Compound  Space group  System  Functional  Remark  Result
tetragonal Rh$_2$IrGa$_3$  P4/mmm, No. 123  (001) surface plane, terminated by a half-occupied layer of Ga, with Rh, Ga and Ir beneath  DFT-r2SCAN  -  tensile surface stress τ averaged over in-plane directions 2.4 N/m
orthorhombic Rb$_2$CuVS$_4$  Fddd, No. 70  neutral Vac$_{S}$, S-rich  r2SCAN+rVV10  -  energy of formation 3.2 eV
calcite calcium carbonate  R$\bar{3}$c, No. 167  (10$\bar{1}$4) surface plane, O-terminated, with CaCO beneath, from the bulk band edges  DFT-r2SCAN  -  IP 6.5 eV
Fe5B6  Cmmm  (001) surface, ending in Fe3B2 over Fe2B4  DFT-r2SCAN  -  vacuum work function 4.4 eV
cubic ZnRh$_2$Se$_4$  Fd$\bar{3}$m, No. 227  H$_{i}$  r2SCAN with HSE06 band edges  further charges may be stable  zero-phonon line energy E$_{ZPL}$ for capture of a hole by the defect with charge -1 0.95 eV; Franck-Condon shift d$_{FC}$ for capture of a hole by a center of charge -1 0.50 eV; PL peak position for radiative hole capture by the -1 charge state 0.45 eV; full width at half maximum of the emission band at 300 K for hole capture at charge -1 0.38 eV
monoclinic Ca$_4$GeN$_4$  P2$_1$/c, No. 14  V$_{N}$, site 4e at 0.09 0.75 0.51, in the growth that favours it most  r2SCAN with HSE06 band edges  further charges may be stable  defect formation enthalpy with the Fermi energy at midgap 0.16 eV
beta-NaFeO2-type magnesium silicon nitride  -  Si$_{N}$, site 4a at 0.11 0.16 0.42  DFT-HSE06  further charges may be stable  (2+/3+) level relative to the valence band maximum 0.75 eV; (2+/3+) level's depth below the conduction band minimum 4.78 eV; (+/2+) level relative to the valence band maximum 1.27 eV; (+/2+) level's depth below the conduction band minimum 4.26 eV; (0/+) level relative to the valence band maximum 1.87 eV; (0/+) level's depth below the conduction band minimum 3.67 eV
B-tantalum(V) oxide  -  As$_{Ta}$  DD-RSH-CAM  -  (+/2+) level relative to the valence band maximum 1.08 eV; (+/2+) level's depth below the conduction band minimum 4.62 eV; (0/+) level relative to the valence band maximum 1.89 eV; (0/+) level's depth below the conduction band minimum 3.82 eV; (2-/0) level relative to the valence band maximum 3.65 eV; (2-/0) level's depth below the conduction band minimum 2.05 eV
orthorhombic Sr$_4$Mn$_3$O$_{10}$  Cmce, No. 64  (100) surface plane, terminated by a half-occupied layer of O, with 2 O and Sr$_4$Mn$_3$O$_4$ beneath, from the bulk band edges  r2SCAN+U  -  electron affinity (EA) 3.8 eV
PbTeO3  P41  (110) surface, ending in half a plane of Pb2Te2 over O  DFT-r2SCAN  -  γ$_{surf}$ 0.4 J/m^2
orthorhombic SrCuScSe$_2$S  Cmcm, No. 63  F$_{S}$  DFT-HSE06  -  (0/+) level relative to the valence band maximum 1.59 eV; (0/+) level's depth below the conduction band minimum 0.03 eV
orthorhombic Ag$_2$GeTeS$_2$  Imm2, No. 44  V$_{Ag}$  r2SCAN+rVV10 with HSE06 band edges  -  (-/0) level relative to the valence band maximum 0.03 eV; (-/0) level's depth below the conduction band minimum 0.95 eV